First-principles data

Within r²SCAN, PbBiO2Br in I4mm is found to have a lowest zone-centre optic mode frequency (negative when imaginary) of 67.50 cm⁻¹, a directionally averaged lattice thermal conductivity κ_L at 300 K of 4.093 W m-1 K-1, a lattice thermal conductivity perpendicular to the c axis at 300 K of 5.700 W m-1 K-1, a lattice thermal conductivity κ_L along c at 300 K of 0.878 W m-1 K-1 and a mean κ_lat of the monoisotopic crystal at T = 300 K of 4.106 W m-1 K-1. orthorhombic Tl₃NbO₄ in Imm2 was studied in r²SCAN, where its conduction-band effective mass equals 0.71 m_0. trigonal HfPtS₄ in P3̄m1 (+2% biaxial (0001) strain at constant perpendicular cell length) was studied in SevenNet-0+D3(BJ) (machine-learned potential) (remark: without LO-TO splitting), where its highest phonon wavenumber at q = 0 (without LO–TO splitting) equals 333 cm⁻¹. Ti2SiGe in Cmmm was studied in WC (remark: doubtful: it includes the strain energy of another functional's geometry), where its formation enthalpy equals -0.57 eV/atom. Na2LiO3 in Cm was studied in MACE-MPA-0 (machine-learned potential), where its formation enthalpy equals -1.27 eV/atom. NbRu2 in Immm was studied in SOGGA, where its cell volume per atom equals 14.6 Å³ per atom. Within r²SCAN, rhombohedral Ba₂CaZn₃O₃S₃ in R3 (-3% (0001) biaxial strain) is found to have a low-frequency dielectric constant of 10.6. Within SCAN, LiY2AuO2Te2 in P-4m2 (+1.6% uniaxial strain along [100]) is found to have a cell volume per atom of 19.6 Å³ per atom.